Computed values

At the r²SCAN level, orthorhombic NaClO4 shows an electron DOS effective mass of 0.61 m0, an effective density of states in the conduction band at room temperature of 1.2e+19 cm^-3, a spacing of the two lowest CBs of 1.55 eV, a hole effective mass of 5.6 m0, a m*_DOS,h of 12 m0 and an effective density of states for holes at room temperature of 1e+21 cm^-3.